compound; symmetry; case; method; remark; result
interstitial H near the interface of SiO2 on relaxed Si0.25Ge0.75(001); -; 0.6 Å into the Si0.25Ge0.75 from interface 2, bonded to 2 Si at charge +1, bonded to 1 Si at charge -1, Fermi level at the VBM of Si0.25Ge0.75, against H2 molecules; r2SCAN; "one site in one model; not checked against measurements"; ΔEf, charge state +1 1.04 eV
bare W(110); -; B atom (bonded to 3 F, and to 3 W of the surface) of intact adsorbed BF3, coverage 0.88 per nm²; RPBE ΔSCF on r²SCAN+rVV10 geometries; its lab check passed, but had no case like this; B 1s core-level binding energy relative to EF (calibrated against one experimental peak) 193.01 eV
bare (010) facet of β-phase Ga2O3; -; "band of the skeletal bend at Si bonded to three C and O (mixed with the antisymmetric Ga-O stretch of O bonded to two Ga and Si; skeletal bend at N bonded to two C and two Ga; one mode per cell) at the reacting site after the step SiMe3(NMe2) → SiMe3* + NMe2*, cell covering 1.4 square nanometres"; r²SCAN+rVV10; "not checked against measurements; the product may have lower forms"; IR intensity per cell with the field normal to the surface 0.0 km/mol
F-terminated monoclinic HfO2(001) (7.6 bridging F/nm²); -; "surface Hf atom (bonded to 4 O and 2 F, and to F of the adsorbate; 1.0 Å below the adsorbate-free surface's top heavy atom) beside intact adsorbed SiF4, adsorbate coverage of 0.95 per nm²"; HSE06 ΔSCF on r²SCAN+rVV10 geometries; "its lab check passed, but had no case like this; one of several forms of this termination; the surface is metastable, as it has a lower form; at best metastable, as a reacted form is lower; less sure for a transition metal in a compound"; hafnium 4f7/2 core-electron binding energy shift (ΔCEBE) from the same level in the substrate 0.93 eV
exchange reaction RuHF4(g) + BH3(g) → RuH2F3(g) + BH2F(g); -; -; r²SCAN-D4 on a saddle from the learned potential OrbMol-v2; "not checked against measurements; DFT didn't confirm this saddle"; transition-state electronic energy relative to the separated reactants (doublet path, step 2 of 2) -40.9 kJ/mol
α-Ga2O3 (R-3c) doped with Ge on 1.56% of the Ga sites (6.5×10²⁰ cm⁻³); -; neutral dopants in a periodic supercell, undoped r2SCAN lattice parameters, without SOC; TASK on r²SCAN geometries; not checked against measurements; εF − εc for the undoped host with a jellium background at matched electron concentration 0.825 eV
Ru(0001) (clean); -; band of the rock of CH3 bonded to three Ru (2 modes per cell) at the reacting site after the step NMe2* → NMe* + CH3* (earlier: NMe2 is adsorbed alone), cell covering 1.0 square nanometres; PBEsol; "not checked against measurements; the product may have lower forms"; IR intensity per cell with the field normal to the surface 0.0 km/mol
RuTi; Pm-3m; Ta migration by the vacancy mechanism, on Ti's site, paired with a vacancy of Ti, rich limits set by the pure elements or spontaneous vacancies, ignoring other compounds; RPBE on r²SCAN geometries; "the same calculation in r2SCAN missed its lab check; diffusion in real samples may be far faster"; "Q with thermal equilibrium vacancies (Ru-rich limit) 4.93 eV; Q with thermal equilibrium vacancies (Ti-rich limit) 6.41 eV"